Simulation summary

DFT-r2SCAN predicts that Y(Hf) in baddeleyite-type hafnia (q = -1) (remark: such values missed their lab check, which had only other elements; the frozen core may make Hf's shifts 10 to 20% too large) has an initial-state Hf 4f binding-energy shift from the perfect crystal (one atom 3.3 Å from the defect's centre) of -0.31 eV, an initial-state Hf 4f binding-energy shift from the perfect crystal (mean over 2 atoms 3.4 Å from the defect's centre, the lower in value of 2 sorts there) of -0.28 eV, an initial-state Hf 4f binding-energy shift from the perfect crystal (mean over 2 atoms 3.4 Å from the defect's centre, the higher in value of 2 sorts there) of -0.20 eV and an initial-state Hf 4f binding-energy shift from the perfect crystal (mean over 2 atoms 3.5 Å from the defect's centre) of -0.21 eV.